Computed values

When the (S_N + Mn_Ga) complex in wurtzite GaN (charge 0, spin 5/2, about Cs symmetry, nucleus: Ga with 3 N at 1.91 to 1.92 Å and 1 S at 2.23 Å, 3.72 Å from the atom with the most spin, mean of 2 alike) is calculated with PBEsol on HSE06 geometries, the nuclear quadrupole coupling constant (NQCC) of gallium-69 is 32.9 MHz and the Voronoi atomic spin population ρ is 0.011 electrons.